First-principles data

Calculations on Co6NbTi [P-6m2, hexagonal] with PBEsol yield a density of electronic states g(E) within roughly 0.2 eV on either side of the Fermi level of 1.124 states/eV per atom, a modulus of rigidity (Hill average) of 123.1 GPa, an E_VRH of 317.4 GPa, a C11 of 413.9 GPa, a C12 of 180.9 GPa and a C13 of 145.9 GPa.
Calculations on rock-salt ScN (ε = +2% along [001], all other strain components zero) with PBE yield a density of electronic states g(E) within roughly 0.2 eV on either side of the Fermi level of 0.018 states/eV per atom, an E_strained − E_unstrained of 4.773 meV/atom and a σ (uniaxial, tension positive) of 6.972 GPa.
With optB86b-vdW, we obtain for C15 Ir2Y [Fd-3m, cubic] a density of electronic states g(E) within roughly 0.2 eV on either side of the Fermi level of 0.608 states/eV per atom.
Calculations on 211 MAX phase AlNb2C (ε_[0001] = +3.6%, uniaxial) with PBE yield a density of electronic states g(E) within roughly 0.2 eV on either side of the Fermi level of 0.409 states/eV per atom, an E_strained − E_unstrained of 12.90 meV/atom and a σ (uniaxial, tension positive) of 8.105 GPa.